{"compound": "trigonal Mg7Hg2(11-20) surface", "space_group": "P-3m1", "method": "r2SCAN meta-GGA", "remark": "on (11−20), O next to Mg, H to Hg and Mg", "r2SCAN dissociative adsorption energy of H2O (adjacent fragments) [eV]": -1.48}
{"compound": "MnZn2", "space_group": "I41/amd", "system": "(116) surface", "method": "r2SCAN meta-GGA", "remark": "on (116), next to Mn and Zn", "r2SCAN dissociative adsorption energy of H2O (adjacent fragments) [eV]": -1.03}
{"compound": "monoclinic Hf5N2(510) surface", "space_group": "C2/c", "method": "r2SCAN meta-GGA", "remark": "on (510), O next to Hf, H to N", "r2SCAN dissociative adsorption energy of H2O (adjacent fragments) [eV]": -2.19}
{"compound": "tetragonal V3CrIr4(201) surface", "space_group": "P4/mmm", "method": "r2SCAN meta-GGA", "remark": "on (201), O next to Ir and V, H to Ir", "r2SCAN dissociative adsorption energy of H2O (adjacent fragments) [eV]": -1.98}